DFT results

formula  system  method  remark  result
monoclinic (P21/c) ZrO2 with Ca on 3.12% of the cation sites and compensating vacancies on 1.56% of the O sites  clamped to the polar phase's (001) plane at -1% biaxial strain, in its own lowest orientation, one quasi-random Zr31CaO63 cell  HSE06 on r2SCAN+rVV10 geometries  not checked against measurements  highest occupied state relative to that of the polar Pca2_1 film (anion alignment) -0.10 eV; CBM relative to the polar Pca21 film's CBM, anion-aligned 0.11 eV
(2×2)-O_hcp/Ru(0001) at θ_O = 0.25  surface O atom (bonded to 2 Ru, and to Hf of the adsorbate; 0.5 Å above the adsorbate-free surface's top heavy atom) beside intact adsorbed HfBr4, adsorption density 0.99 nm⁻²  r2SCAN ΔSCF on r2SCAN+rVV10 geometries  its lab check passed, but had no case like this; partly dissociated, with a bond stretched by over 18%; a bond of the surface opens  Fermi-referenced O 1s XPS binding energy calibrated to a single measured peak 529.96 eV
bare Si(001) slab with the (2×1) reconstruction  band of the rock of CH3 bonded to Si (mixed with the wag of SiH2 bonded to C and Ge; 2 modes per cell) at the reacting site after the step SiH3CH3(g) → SiH2CH3* + H* (at the two atoms of one dimer (bare Si and bare Ge)), simulation cell of 2.4 nm²  GGA-PBEsol  the product may have lower forms  intensity-weighted centroid of the harmonic frequencies 818 cm-1
adsorbed SnCl$_4$ on unpassivated Ge(100) with a p(2×2) buckled-dimer reconstruction  coverage 0.78 per nm², reacted: split into SnCl3 (on Ge) and Cl (on Ge), 1 Sn-Cl bond opened  RPBE-D3//r2SCAN+rVV10  the same calculation in r2SCAN+rVV10 missed its lab check; other products may be lower  reactive adsorption energy relative to the gas-phase molecule (negative = exothermic) -2.65 eV
gas-phase ion-pair formation e⁻ + WCl5(NHMe) → WCl4(NHMe)⁺ + Cl⁻ + e⁻  -  ωB97M-V//ωB97X-D3(BJ)  not checked against measurements  reaction threshold energy from thermochemistry at 0 K 6.57 eV
NH$_2$ on beta-Si$_3$N$_4$ (0001) having 6.0 OH/nm² plus 6.0 NH/nm²  molecular adsorption, coverage 0.67 nm⁻²  rev-vdW-DF2//r2SCAN+rVV10  not checked against measurements; the surface is metastable, as it has a lower form  adsorption energy, negative when adsorption is favourable -0.56 eV
isolated Li atom on substrate-free single-layer h-BN with a 21.8° misorientation tilt boundary of pentagons and heptagons having homonuclear N-N bonds  -  r2SCAN+rVV10  this method missed its lab check  binding energy at the most stable site, relative to the free atom (positive = bound) 1.07 eV; energy at the penetration transition state, referenced to the free atom 1.14 eV; adsorption energy at the most stable site relative to bulk Li, negative if more stable than the bulk 0.55 eV; formation energy of the pass-through transition state, referenced to bulk Li 2.76 eV; most favorable site energy, adatom on the perfect sheet as reference -0.92 eV; E$_{TS}$ for penetration vs. adatom on the pristine sheet 1.29 eV
one antimony atom on an unsupported 1H-NbS$_2$ monolayer with a pair of sulfur vacancies stacked directly above one another in the two faces  -  r2SCAN+rVV10 on rev-vdW-DF2 geometries  not checked against measurements; noisy, as this method makes the sheet falsely magnetic  permeation barrier across the sheet, referenced to the landing site 1.11 eV